Simulation summary

free-standing cubic (P-43m) HfO$_2$(111) slab with 4 cation layers, bare, held to its symmetry by HSE06 on r²SCAN+rVV10 geometries (remark: this method missed its lab check; keeps its phase only while its symmetry is held; the k-mesh can miss a band edge) -> ionisation energy (from the bulk band edge, face with the higher vacuum level) 8.38 eV, ionisation energy (from the bulk band edge, face with the lower vacuum level) 8.34 eV
free-standing (011) slab of polar orthorhombic (Pca21) Hf$_{0.5}$Zr$_{0.5}$O$_2$ with 10 cation layers, polar axis c, Hf and Zr in alternate planes, bare by r²SCAN+rVV10 (remark: the same calculation in HSE06 missed its lab check; it may have no barrier to the lower form; only metastable; the k-mesh can miss a band edge) -> ionisation energy (from the bulk band edge, polarization's positive face) 5.28 eV, ionisation energy (from the bulk band edge, polarization's negative face) 7.74 eV
free-standing (100) slab of polar orthorhombic (Pca21) ZrO$_2$ with 6 cation layers, polar axis c, 1×2 cell, bare by one-shot HSE06 on r²SCAN+rVV10 orbitals and geometries (remark: not checked against measurements; the k-mesh can miss a band edge) -> ionisation energy (mean of both faces) 8.34 eV, electron affinity (mean of both faces) 3.12 eV, theoretical band gap (counting any surface states) 5.21 eV